the reaction Rh(acac)(cod)* → Rh(CH3C(O)CHC(CH2)O)(cod)* + H* on Rh(111) precovered with 0.6 acac per nm² (1.57 nm² cell, acac: acetylacetonate, cod: 1,5-cyclooctadiene) was studied in harmonic transition-state theory on r²SCAN+rVV10//rev-vdW-DF2 (remark: the same calculation in rev-vdW-DF2 missed its lab check on clean surfaces' barriers; any barrier to entering the layer is left out; the slab's lower magnetic state isn't used; may be too fast, as any rise to the separated fragments isn't counted), where its log10 γ (reaction probability per gas-phase collision with the surface, no blocking by the layer, 300 °C) equals 0.0.
Sc-doped wurtzite AlN with Sc on 37.5% of cation sites (zero external stress, random alloy modelled by one Al$_{30}$Sc$_{18}$N$_{48}$ SQS) was studied in r²SCAN (remark: the same calculation in HSE06 missed its lab check), where its calculated band gap E$_{g}$ (counting any defect levels) equals 3.7 eV.